PtRh$_{2}$Lu$_{3}$ in P4/mmm was studied in PET-OMAD-S (machine-learned potential), where its shear modulus (VRH average) equals 31.94 GPa, its Hill Young's modulus E$_{H}$ equals 88.39 GPa, its second-order elastic constant C$_{11}$ equals 151.4 GPa, its second-order elastic constant C$_{12}$ equals 116.3 GPa, its second-order elastic constant C$_{13}$ equals 112.5 GPa and its second-order elastic constant C$_{33}$ equals 156.8 GPa.
Within SG4, MgCaSb$_{2}$ in I4/mmm is found to have a shear modulus (VRH average) of 30.45 GPa, a Hill Young's modulus E$_{H}$ of 73.51 GPa, a second-order elastic constant C$_{11}$ of 91.28 GPa, a second-order elastic constant C$_{12}$ of 38.32 GPa, a second-order elastic constant C$_{13}$ of 17.90 GPa and a second-order elastic constant C$_{33}$ of 60.33 GPa.
C$_{14}$Cl$_{8}$S$_{2}$ in P2$_{1}$/c was studied in SevenNet-l3i5+D3(BJ) (machine-learned potential), where its shear modulus (VRH average) equals 5.48 GPa, its Hill Young's modulus E$_{H}$ equals 14.55 GPa and its Poisson's ratio (Hill) equals 0.328.
Within EAM (force field), Cu$_{5}$Pt$_{4}$Co$_{3}$ in P3m1 is found to have a shear modulus (VRH average) of 46.94 GPa, a Hill Young's modulus E$_{H}$ of 128.4 GPa, a second-order elastic constant C$_{11}$ of 229.6 GPa, a second-order elastic constant C$_{12}$ of 148.9 GPa, a second-order elastic constant C$_{13}$ of 111.3 GPa and a second-order elastic constant C$_{33}$ of 260.8 GPa.
Within MACE-MPA-0+D3(BJ) (machine-learned potential), Al$_{2}$Ca$_{3}$O$_{6}$ in I4/mmm is found to have a shear modulus (VRH average) of 83.40 GPa, a Hill Young's modulus E$_{H}$ of 210.1 GPa, a second-order elastic constant C$_{11}$ of 226.6 GPa, a second-order elastic constant C$_{12}$ of 159.3 GPa, a second-order elastic constant C$_{13}$ of 65.45 GPa and a second-order elastic constant C$_{33}$ of 280.8 GPa. As measured, Al2Ca3O6 (Pa-3) has a Young's modulus of 145 GPa.
CdMg$_{2}$CaTe$_{3}$Se in P1 was studied in PET-OMat-S (machine-learned potential), where its shear modulus (VRH average) equals 14.01 GPa, its Hill Young's modulus E$_{H}$ equals 34.91 GPa, its ω$_{max}$(Γ) of the simulation cell equals 262.2 cm-1, its energy relative to the ordered Immm structure equals -4.482 meV/atom, its Poisson's ratio (Hill) equals 0.246 and its longitudinal sound speed in the polycrystalline material equals 2.971 km s⁻¹.
Within DFT (PBEsol), CuAl3P2Te2 in P-4m2 is found to have a shear modulus (VRH average) of 32.69 GPa, a Hill Young's modulus E$_{H}$ of 85.15 GPa, a second-order elastic constant C$_{11}$ of 124.8 GPa, a second-order elastic constant C$_{12}$ of 36.11 GPa and a second-order elastic constant C$_{13}$ of 56.64 GPa.
Within PET-OMAD-S (machine-learned potential), Ag$_{4}$LaBa$_{3}$ in R-3m is found to have a shear modulus (VRH average) of 11.35 GPa, a Hill Young's modulus E$_{H}$ of 30.33 GPa, a second-order elastic constant C$_{11}$ of 49.05 GPa, a second-order elastic constant C$_{12}$ of 23.75 GPa, a second-order elastic constant C$_{13}$ of 22.01 GPa and a second-order elastic constant C$_{33}$ of 43.90 GPa.
Cd$_{2}$Pt$_{2}$Mg$_{3}$ in R-3m was studied in PET-OMat-S (machine-learned potential), where its shear modulus (VRH average) equals 14.42 GPa, its Hill Young's modulus E$_{H}$ equals 40.76 GPa, its second-order elastic constant C$_{11}$ equals 125.2 GPa, its second-order elastic constant C$_{12}$ equals 104.2 GPa, its second-order elastic constant C$_{13}$ equals 47.34 GPa and its second-order elastic constant C$_{33}$ equals 94.03 GPa.
Rh3GaC in Pm-3m was studied in MACE-MPA-0 (machine-learned potential), where its shear modulus (VRH average) equals 72.03 GPa, its Hill Young's modulus E$_{H}$ equals 193.7 GPa, its second-order elastic constant C$_{11}$ equals 343.9 GPa, its second-order elastic constant C$_{12}$ equals 139.6 GPa, its second-order elastic constant C$_{44}$ equals 56.85 GPa and its Poisson's ratio (Hill) equals 0.345.
Within PET-OMat-S (machine-learned potential), AgInSTe in R3m is found to have a shear modulus (VRH average) of 7.94 GPa, a Hill Young's modulus E$_{H}$ of 22.40 GPa, a second-order elastic constant C$_{11}$ of 54.33 GPa, a second-order elastic constant C$_{12}$ of 42.79 GPa, a second-order elastic constant C$_{13}$ of 30.24 GPa and a second-order elastic constant C$_{33}$ of 62.71 GPa.
Zr$_{2}$LaKO$_{6}$ in P4/mmm was studied in DFT (r2SCAN), where its shear modulus (VRH average) equals 89.47 GPa, its Hill Young's modulus E$_{H}$ equals 228.2 GPa, its second-order elastic constant C$_{11}$ equals 314.4 GPa, its second-order elastic constant C$_{12}$ equals 72.41 GPa and its second-order elastic constant C$_{13}$ equals 101.7 GPa.
Within SevenNet-l3i5 (machine-learned potential), CsBrF$_{2}$ in R-3m (remark: doubtful: it relaxed to a cell whose proportions differ from the given one's by over 8%) is found to have a shear modulus (VRH average) of 1.73 GPa, a Hill Young's modulus E$_{H}$ of 4.81 GPa, a second-order elastic constant C$_{11}$ of 14.20 GPa, a second-order elastic constant C$_{12}$ of 8.29 GPa, a second-order elastic constant C$_{13}$ of 5.19 GPa and a second-order elastic constant C$_{33}$ of 7.48 GPa.
Al$_{2}$Au$_{5}$Ca$_{2}$ in P4/mmm was studied in PET-OMAD-S (machine-learned potential), where its shear modulus (VRH average) equals 9.66 GPa, its Hill Young's modulus E$_{H}$ equals 27.88 GPa, its second-order elastic constant C$_{11}$ equals 97.11 GPa, its second-order elastic constant C$_{12}$ equals 60.66 GPa, its second-order elastic constant C$_{13}$ equals 79.57 GPa and its second-order elastic constant C$_{33}$ equals 107.2 GPa.
ordered InBr$_{0.8}$I$_{0.2}$ in C2/m was studied in PET-MAD-S 1.6 (machine-learned potential), where its shear modulus (VRH average) equals 4.99 GPa, its Hill Young's modulus E$_{H}$ equals 13.64 GPa, its Poisson's ratio (Hill) equals 0.367, its longitudinal sound speed in the polycrystalline material equals 2.281 km s⁻¹, its polycrystalline transverse sound velocity equals 1.045 km s⁻¹ and its Debye temperature from elastic constants equals 105.1 K.
KGeP in R3m was studied in PET-OMat-S (machine-learned potential), where its shear modulus (VRH average) equals 22.98 GPa, its Hill Young's modulus E$_{H}$ equals 56.03 GPa, its second-order elastic constant C$_{11}$ equals 73.22 GPa, its second-order elastic constant C$_{12}$ equals 16.49 GPa, its second-order elastic constant C$_{13}$ equals 13.72 GPa and its second-order elastic constant C$_{33}$ equals 65.33 GPa.
Within MACE-MPA-0 (machine-learned potential), Bi$_{2}$MgO$_{6}$ in C2/m is found to have a shear modulus (VRH average) of 39.18 GPa, a Hill Young's modulus E$_{H}$ of 102.7 GPa, a Poisson's ratio (Hill) of 0.310, a longitudinal sound speed in the polycrystalline material of 4.231 km s⁻¹, a polycrystalline transverse sound velocity of 2.220 km s⁻¹ and a Debye temperature from elastic constants of 318.6 K.
Nb2TiVO8 in Cmmm was studied in PET-OMat-S (machine-learned potential), where its shear modulus (VRH average) equals 78.52 GPa, its Hill Young's modulus E$_{H}$ equals 206.9 GPa, its Poisson's ratio (Hill) equals 0.318, its longitudinal sound speed in the polycrystalline material equals 7.720 km s⁻¹, its polycrystalline transverse sound velocity equals 3.992 km s⁻¹ and its Debye temperature from elastic constants equals 588.0 K.
Within PET-OMat-S (machine-learned potential), Pd$_{2}$Ti$_{5}$ in I4/mmm is found to have a shear modulus (VRH average) of 30.07 GPa, a Hill Young's modulus E$_{H}$ of 83.08 GPa, a second-order elastic constant C$_{11}$ of 129.7 GPa, a second-order elastic constant C$_{12}$ of 116.3 GPa, a second-order elastic constant C$_{13}$ of 100.7 GPa and a second-order elastic constant C$_{33}$ of 157.4 GPa.
Within SevenNet-0 (machine-learned potential), Mn3Cu2IrSi6 in C2/m is found to have a shear modulus (VRH average) of 34.94 GPa, a Hill Young's modulus E$_{H}$ of 98.43 GPa, a Poisson's ratio (Hill) of 0.409, a longitudinal sound speed in the polycrystalline material of 5.479 km s⁻¹, a polycrystalline transverse sound velocity of 2.153 km s⁻¹ and a Debye temperature from elastic constants of 317.5 K.
Within MACE-MPA-0 (machine-learned potential), Cu$_{3}$Ni$_{3}$Mn in I4mm is found to have a shear modulus (VRH average) of 64.64 GPa, a Hill Young's modulus E$_{H}$ of 170.0 GPa, a second-order elastic constant C$_{11}$ of 247.7 GPa, a second-order elastic constant C$_{12}$ of 55.47 GPa, a second-order elastic constant C$_{13}$ of 140.6 GPa and a second-order elastic constant C$_{33}$ of 229.2 GPa.
Within PET-OMat-S (machine-learned potential), Cu$_{2}$Ag$_{2}$Pt$_{3}$ in C2/m is found to have a shear modulus (VRH average) of 42.49 GPa, a Hill Young's modulus E$_{H}$ of 117.1 GPa, a Poisson's ratio (Hill) of 0.378, a longitudinal sound speed in the polycrystalline material of 3.854 km s⁻¹, a polycrystalline transverse sound velocity of 1.710 km s⁻¹ and a Debye temperature from elastic constants of 232.2 K.
Within PET-OMat-S (machine-learned potential), AlPdPtPr in P6$_{3}$mc is found to have a shear modulus (VRH average) of 35.32 GPa, a Hill Young's modulus E$_{H}$ of 94.55 GPa, a second-order elastic constant C$_{11}$ of 165.8 GPa, a second-order elastic constant C$_{12}$ of 92.33 GPa, a second-order elastic constant C$_{13}$ of 64.52 GPa and a second-order elastic constant C$_{33}$ of 123.7 GPa.
Within SevenNet-l3i5 (machine-learned potential), MgGaInO$_{4}$ in R3m is found to have a shear modulus (VRH average) of 55.86 GPa, a Hill Young's modulus E$_{H}$ of 148.3 GPa, a second-order elastic constant C$_{11}$ of 215.8 GPa, a second-order elastic constant C$_{12}$ of 115.0 GPa, a second-order elastic constant C$_{13}$ of 102.1 GPa and a second-order elastic constant C$_{33}$ of 218.7 GPa.
Cd$_{5}$BeS$_{4}$Te$_{2}$ in P3m1 was studied in MACE-MPA-0 (machine-learned potential), where its shear modulus (VRH average) equals 14.96 GPa, its Hill Young's modulus E$_{H}$ equals 40.50 GPa, its second-order elastic constant C$_{11}$ equals 62.82 GPa, its second-order elastic constant C$_{12}$ equals 34.86 GPa, its second-order elastic constant C$_{13}$ equals 33.24 GPa and its second-order elastic constant C$_{33}$ equals 90.27 GPa.
Within MEAM (force field), Ni$_{2}$Co in C2/m is found to have a shear modulus (VRH average) of 90.22 GPa, a Hill Young's modulus E$_{H}$ of 235.0 GPa, a Poisson's ratio (Hill) of 0.302, a longitudinal sound speed in the polycrystalline material of 5.990 km s⁻¹, a polycrystalline transverse sound velocity of 3.188 km s⁻¹ and a Debye temperature from elastic constants of 476.9 K.
Al$_{2}$In$_{4}$P$_{3}$As$_{3}$ in P3m1 (same cell size and shape as In$_{4}$Ga$_{2}$P$_{3}$As$_{3}$) was studied in DFT (r2SCAN), where its shear modulus (VRH average) equals 35.50 GPa, its Hill Young's modulus E$_{H}$ equals 90.79 GPa, its second-order elastic constant C$_{11}$ equals 122.3 GPa, its second-order elastic constant C$_{12}$ equals 44.44 GPa and its second-order elastic constant C$_{13}$ equals 36.70 GPa.
AgF$_{2}$H in R-3m was studied in DFT (PBEsol), where its shear modulus (VRH average) equals 2.96 GPa, its Hill Young's modulus E$_{H}$ equals 8.70 GPa, its second-order elastic constant C$_{11}$ equals 46.68 GPa, its second-order elastic constant C$_{12}$ equals 41.50 GPa and its second-order elastic constant C$_{13}$ equals 49.54 GPa.
ordered Ba$_{3}$As$_{1.5}$P$_{0.5}$ in Cm was studied in PET-OMAD-S (machine-learned potential), where its shear modulus (VRH average) equals 14.76 GPa, its Hill Young's modulus E$_{H}$ equals 38.41 GPa, its Poisson's ratio (Hill) equals 0.301, its longitudinal sound speed in the polycrystalline material equals 3.228 km s⁻¹, its polycrystalline transverse sound velocity equals 1.722 km s⁻¹ and its Debye temperature from elastic constants equals 173.4 K.
Within MACE-MPA-0 (machine-learned potential), Mg3WO6 in R3 is found to have a shear modulus (VRH average) of 73.69 GPa, a Hill Young's modulus E$_{H}$ of 188.1 GPa, a second-order elastic constant C$_{11}$ of 262.6 GPa, a second-order elastic constant C$_{12}$ of 104.2 GPa, a second-order elastic constant C$_{13}$ of 74.80 GPa and a second-order elastic constant C$_{33}$ of 235.0 GPa.
Pd$_{4}$Hf$_{3}$Si$_{4}$ in Immm (same cell size and shape as Nb$_{3}$Pd$_{4}$Si$_{4}$) was studied in DFT (PBEsol), where its shear modulus (VRH average) equals 107.0 GPa, its Hill Young's modulus E$_{H}$ equals 276.6 GPa, its Poisson's ratio (Hill) equals 0.292, its longitudinal sound speed in the polycrystalline material equals 5.806 km s⁻¹, its polycrystalline transverse sound velocity equals 3.147 km s⁻¹ and its Debye temperature from elastic constants equals 424.0 K.
Au$_{3}$Ti$_{2}$ in Cmcm was studied in EAM (force field), where its shear modulus (VRH average) equals 26.83 GPa, its Hill Young's modulus E$_{H}$ equals 75.41 GPa, its Poisson's ratio (Hill) equals 0.405, its longitudinal sound speed in the polycrystalline material equals 3.627 km s⁻¹, its polycrystalline transverse sound velocity equals 1.447 km s⁻¹ and its Debye temperature from elastic constants equals 186.9 K.